Simulation summary

DFT-PBEsol run on Co (Fm-3m), Zr on Co's site finished: m_loc (solute) = -0.3 μ_B, defect-induced change in total magnetic moment = -5.2 μ_B